Simulation summary

A surface Ir atom (bonded to 9 Ir, and to Si of the adsorbate; 1.2 Å below the adsorbate-free surface's top heavy atom) beside reacted SiHCl3 (split into Cl2Si (on Ir and O), H (on O) and Cl (on Ir)) on Ir(111), with a quarter layer of O in fcc hollows (2×2) (coverage 0.98 per nm²) was studied in r2SCAN on r2SCAN+rVV10 geometries (remark: other products may be lower), where its atoms-in-molecules (AIM) charge on Ir in the ground state equals -0.56 e and its net Bader charge of the core-ionized iridium atom, core-hole charge included equals -0.68 e.

Within r2SCAN+rVV10, individual Ir atom on free-standing graphene with a pore-6 defect (six atoms of one ring removed), its 6 edge atoms each decorated with a single H (where it lands) is found to have a net atomic charge of Ir from Bader analysis of 0.11 e, a local magnetic moment on the Ir atom from Hirshfeld partitioning of 0.76 μ_B, a N↑ − N↓ of 1 μ_B and a minimum Ir–C separation of 2.06 Å.

iridium interstitial in amorphous TaN (relaxed from the largest voids, mean over sites) was studied in r²SCAN (remark: a learned potential made the glass), where its Q$_{B}$(Ir), relaxed site equals -0.81 e, its volume enclosed by the zero-flux surfaces around Ir at its equilibrium site equals 20.3 Å³, its magnetic moment of Ir at rest equals 0.0 μ_B and its separation of the iridium atom from its closest neighbor in the relaxed state equals 2.09 Å.

Ir adatom on a free-standing h-BN monolayer with a 21.8° 5-7 grain boundary with N-N bonds (where it lands from below) was studied in r2SCAN+rVV10, where its net atomic charge of Ir from Bader analysis equals -0.07 e, its local magnetic moment on the Ir atom from Hirshfeld partitioning equals 0.99 μ_B, its N↑ − N↓ equals 1 μ_B, its minimum Ir–N separation equals 1.99 Å and its minimum Ir–B separation equals 2.24 Å.

Within r²SCAN, iridium interstitial in amorphous ZrB$_{2}$ (relaxed from the largest voids, mean over sites) (remark: a learned potential made the glass) is found to have a Q$_{B}$(Ir), relaxed site of -1.21 e, a volume enclosed by the zero-flux surfaces around Ir at its equilibrium site of 19.8 Å³, a magnetic moment of Ir at rest of 0.0 μ_B and a separation of the iridium atom from its closest neighbor in the relaxed state of 2.08 Å.

An Ir interstitial in β-Si$_{3}$N$_{4}$ (charge -1, atom: Ir with 4 N at 2.15 to 2.78 Å and 4 Si at 2.29 to 2.72 Å, part of the defect) was studied in r²SCAN, where its QTAIM atomic charge of Ir in the ground state equals -0.82 e.

iridium interstitial in amorphous W$_{50}$Si$_{20}$N$_{30}$ (relaxed from the largest voids, mean over sites) was studied in r²SCAN (remark: a learned potential made the glass), where its Bader charge of Ir at the transition state of the easiest hop equals -1.11 e, its Bader volume of Ir at the saddle point of the lowest-barrier hop equals 19.0 Å³, its on-site magnetic moment of iridium at the saddle point of the lowest-activation-energy hop equals 0.0 μ_B and its nearest-neighbour distance of Ir at the saddle point of the lowest-barrier hop equals 2.16 Å.

iridium interstitial in amorphous Ta$_{40}$W$_{35}$Si$_{25}$ (relaxed from the largest voids, mean over sites) was studied in r²SCAN (remark: a learned potential made the glass), where its Q$_{B}$(Ir), relaxed site equals -1.99 e, its volume enclosed by the zero-flux surfaces around Ir at its equilibrium site equals 20.7 Å³, its magnetic moment of Ir at rest equals 0.0 μ_B and its separation of the iridium atom from its closest neighbor in the relaxed state equals 2.36 Å.